Simulation summary

BEEF-vdW gives a film, in (11-20) orientation, of Ba3Au (≈14 Å thick, Au → Ag substitution at the outermost Au sites) a density of states within about 0.2 eV of the Fermi energy of 1.300 states/eV per atom.

DFT-LDA predicts that a neutral Ga vacancy (next to 4 N) in InGa2N2As (space group Imm2) (30-atom cell) has a density of states within about 0.4 eV of the Fermi energy of 0.171 states/eV per atom.